Si(100) 2×1 with both atoms of every dimer bearing one F, etch step (*Si)GeF3 + HF(g) → *SiH + GeF4(g) (HF breaking the last Ge-Si back bond; once the site has reacted with 2 F2; Ge in place of the reacting Si atom), 1.18 nm² cell
functional: HSE06-D3(BJ)//r2SCAN+rVV10
remark: not checked against measurements
adsorption energy before reaction (negative if bound): -0.29 eV
reaction energy (from the separated reactants to the separated products): 0.09 eV
reaction energy (from the separated reactants to the adsorbed products, before desorption): -0.32 eV
desorption energy of the gaseous product: 0.41 eV